Computed values

Formula, Space group, Functional, Remark, Electron effective mass m* [m₀]
ordered KLu2Ta0.5Nb0.5O6, Cm, r2SCAN+D3(BJ), doubtful, 2.99
Pb6S2Te3Se, Amm2, r²SCAN, -, 0.42